compound & symmetry & system & functional & remark & result \\
\hline
MgMnSe2 & I41/amd & - & PBE & - & formation energy -0.80 eV/atom \\
EuPd$_2$As$_2$ & P4/mmm & - & PBE & without LO-TO splitting & highest zone-center phonon frequency 205 cm-1 \\
ordered In$_{0.5}$Al$_{0.5}$N & P$\bar{6}$m2 & - & LDA & - & mean electron effective mass 0.15 m_e \\
Ga2AlN3 & P3m1 & +6.75% shear strain between [1-100] and [0001] & PBE & - & mean distance to the nearest neighbour 1.922 Å; shortest distance from Ga to its first shell of neighbours 1.940 Å; longest distance from Ga to its first shell of neighbours 1.984 Å \\
Ge$_2$SbInS$_5$ & P3m1 & - & rVV10 & - & density 4.410 g/cm³; mean distance to the nearest neighbour 2.689 Å; lattice constant a 3.910 Å; lattice constant c 15.42 Å; mean distance from the S site to its first shell of neighbours 2.763 Å \\
Sr$_2$InSbS$_6$ & Pmm2 & - & PBE & - & density of states within about 0.2 eV of the Fermi level 0.032 states/eV per atom \\
smithsonite (ZnCO$_3$) & R$\bar{3}$c & +0.5% equibiaxial strain in (0001) & MACE-MPA-0 (machine-learned potential) & - & energy relative to the unstrained cell 0.389 meV/atom; mean in-plane stress, positive in tension 1.251 GPa \\
ZrWO$_5$ & I4mm & - & RPBE & doubtful & hole mass (harmonic mean over directions) 1.640 m_e \\
NbMo & Cmm2 & -1.5% equibiaxial strain in (001) & PET-OMAD-S (machine-learned potential) & - & energy relative to the unstrained cell 6.017 meV/atom; mean in-plane stress, positive in tension -4.007 GPa \\
Co$_2$Pd & P$\bar{6}$m2 & - & EAM (force field) & - & volume 12.6 Å³/atom \\
SnSrTi$_2$O$_6$ & Amm2 & - & MACE-MPA-0 (machine-learned potential) & - & formation energy -2.90 eV/atom \\
L12 ScAl$_3$ & - & pressure: 12 GPa & PET-MAD-S 1.6 (machine-learned potential) & - & volume 15.3 Å³/atom \\
BiGeSbTe4 & R-3m & under 2 GPa & rVV10 & - & volume 31.7 Å³/atom \\
ordered PbHf$_{0.5}$Ti$_{0.5}$O$_3$ & P4mm & - & PBEsol & - & calculated smallest direct gap 2.751 eV \\
In$_3$Ag$_5$O$_4$ & Pm & - & PBE & - & formation energy -0.37 eV/atom \\
ordered CoGe$_{0.5}$Si$_{0.5}$ & P2$_1$ & +0.5% equibiaxial strain in (001) & PBEsol & - & lattice constant a 4.507 Å; lattice constant b 4.509 Å; lattice constant c 4.476 Å; density 7.981 g/cm³; mean distance to the nearest neighbour 2.329 Å; shortest distance from Si to its first shell of neighbours 2.309 Å \\
TiTaCN & Cm & - & PBEsol & - & mean distance from the Ta site to its 6 nearest neighbours 2.186 Å \\
LaAlTa$_2$S$_8$ & Cm & - & r2SCAN+rVV10 & - & calculated band gap 1.11 eV \\
EuAl$_4$ & I4/mmm & - & WC & - & calculated band gap 0.00 eV \\
MnFePt$_6$ & P4/mmm & - & SevenNet-0 (machine-learned potential) & - & volume 15.0 Å³/atom \\
MnFe3B4 & Pm & +2% biaxial strain in the (001) plane & r2SCAN & - & net magnetic moment 0.97 μB/atom \\
Hf4ZrC2N3 & Imm2 & +1% biaxial strain in the (001) plane, other dimensions held & PBE & - & mean distance to the nearest neighbour 2.285 Å; shortest distance from Zr to its first shell of neighbours 2.318 Å; longest distance from Zr to its first shell of neighbours 2.387 Å \\
TiSnS$_2$Se$_2$ & - & free-standing 2D crystal & PBE & - & work function 5.99 eV \\
ordered Ge$_{1.5}$Si$_{1.5}$N$_4$ & P$\bar{6}$ & -2% equibiaxial strain in (0001) & PBEsol & - & lattice constant a 7.680 Å; lattice constant c 3.024 Å; density 4.453 g/cm³; mean distance to the nearest neighbour 1.749 Å; shortest distance from Si to its first shell of neighbours 1.713 Å; longest distance from Si to its first shell of neighbours 1.749 Å \\
Ti$_2$ZrS$_3$Se$_3$ & P3m1 & +1.5% [1$\bar{1}$00] uniaxial strain & rev-vdW-DF2 & - & mean transverse strain -0.330 % \\
CO$_2$ & C2 & (001) in-plane biaxial strain of -4.5%, no out-of-plane cell relaxation & PBEsol & doubtful & mean electron effective mass 1.54 m_e \\
TiSnS$_3$Se & P3m1 & - & PET-OMat-S+D3(BJ) (machine-learned potential) & - & volume 21.4 Å³/atom \\
VFe$_2$Co & P4/mmm & +1.5% [100] uniaxial strain & rev-vdW-DF2 & doubtful & net magnetic moment 1.06 μB/atom \\
ordered Hg$_{0.2}$Zn$_{0.8}$Se$_{0.6}$Te$_{0.4}$ & R3m & - & Stillinger-Weber (force field) & without LO-TO splitting & highest zone-center phonon frequency 322 cm-1 \\
Pt2GeSi & Pmc21 & +0.8% uniaxial strain along [100] & PBEsol & - & longest distance from Pt to its first shell of neighbours 2.942 Å; mean transverse strain -0.302 % \\
B27 TiSi & - & +1.5% [010] uniaxial strain & PBE & - & longest distance from Ti to its first shell of neighbours 2.756 Å; mean transverse strain -0.421 % \\
SnGePb14 & Amm2 & - & PBE & - & volume 42.0 Å³/atom \\